First-principles data

Cu(111) (clean surface), reaction Ta(NtBu)(NMe2)3 → Ta(NtBu)(NMe2)2* + NMe2* (Ta(NtBu)(NMe2)3 = (tert-butylimido)tris(dimethylamido)tantalum), A = 1.48 nm², P = 10 Pa by transition-state theory on r2SCAN+rVV10 (remark: this method missed its lab check on sticking probabilities; the product can fall back, so it assumes a further step that takes 1 s) => log10 of the site-normalized net reaction rate in s⁻¹ at 150 °C, with competing channels neglected 1.8, log10 of the site-normalized net reaction rate in s⁻¹ at 250 °C, with competing channels neglected 1.7, log10 of the site-normalized net reaction rate in s⁻¹ at 350 °C, with competing channels neglected -0.8, log10 of the site-normalized net reaction rate in s⁻¹ at 450 °C, with competing channels neglected -2.8